{"formula": "bare W(110)", "case": "reaction Hf(NEtMe)4 → C12H31HfN4* + H* (by C-H scission; Hf(NEtMe)4 = tetrakis(ethylmethylamido)hafnium) at a full inhibitor layer of 3-hexyne (bound by hexyne → C6H9* + ½ H2; 3.4 per nm²), 1.48 nm² cell", "xc": "r2SCAN+rVV10", "transition-state C–H distance (reacting atoms) [angstrom]": 1.59, "transition-state H–W distance (reacting atoms) [angstrom]": 2.20, "transition-state C–W distance (reacting atoms) [angstrom]": 2.44}
{"formula": "bare Ru(0001) slab", "case": "reaction Hf(OtBu)4 → C16H35HfO4* + H* (by C-H scission; Hf(OtBu)4 = tetrakis(tert-butoxo)hafnium) at a full inhibitor layer of (dimethylamino)trimethylsilane (bound by SiMe3(NMe2) → SiC5H14N* + ½ H2; 1.9 per nm²), less one molecule per cell,, 1.57 nm² cell", "xc": "r2SCAN+rVV10", "remark": "an unconfirmed saddle; the inhibitors move aside, over an unknown barrier", "transition-state C–H distance (reacting atoms) [angstrom]": 1.56, "transition-state H–Ru distance (reacting atoms) [angstrom]": 1.67, "transition-state C–Ru distance (reacting atoms) [angstrom]": 2.29}